DFT results

| compound | symmetry | system | method | remark | surface energy γ [J/m^2] |
|---|---|---|---|---|---|
| thortveitite (Sc2Si2O7) | - | (111)-oriented surface | r²SCAN | - | 1.2 |
| Sr2RhHfO6 (31-1) | #12 | - | r²SCAN | - | 1.4 |
| ZnGa4As4S | R3m | (11-26) surface | r2SCAN+rVV10 | may be polar | 1.1 |
| C54 TiSi2 | Fddd | (101) surface | r²SCAN | - | 2.0 |
| TiW2Re | F-43m | (311) surface | r²SCAN | - | 3.7 |
| CuIn2Se4 (311) | #227 | - | r2SCAN+rVV10 | - | 0.4 |
| NbAs (112) | #109 | - | r2SCAN+rVV10 | - | 2.2 |
| NbMn2 | P63/mmc | (10-11) surface | r²SCAN | - | 2.4 |
| Y2CuSn6 | Cmmm | (010) surface | r²SCAN | - | 0.8 |
| CaVO2 (10-14) | #166 | - | r²SCAN | - | 1.0 |
| Cu2CdGeTe3S (021) | #8 | - | r²SCAN | may be polar | 0.4 |
| BaSr3Zr4Se12 | Pm | (10-2) surface | r²SCAN | may be polar | 0.5 |
| CaBe2N2 | I4/mcm | (103) surface | r²SCAN | - | 1.3 |
| CdAlBiTe (010) | #31 | - | r2SCAN+rVV10 | - | 0.3 |
| MgGaF5 (001) | #15 | - | r²SCAN | - | 0.4 |
| Y6C2N | C2/m | (40-1) surface | r²SCAN | - | 1.0 |